Simulation summary

crystal & symmetry & case & theory & result \\
\hline
platinum dioxide & - & 2D sheet, 2L, θ = 0°, O aligned over a deeper O atom & PBE+D3(BJ) & EA 5.4 eV \\
CdHgZnSe3 & P3m1 & - & PBE0 & calculated E$_{gap}$ 1.6 eV \\
AgAuNi2Pd2Sn2 & P3m1 & 1 + 1 superlattice & PET-OMat-S (machine-learned potential) & elastic tensor component C$_{44}$ 21.18 GPa \\
Sc2ZrAs2Se2 & Pmmm & - & r²SCAN & density of states within about 0.4 eV of the Fermi energy 0.332 states/eV per atom \\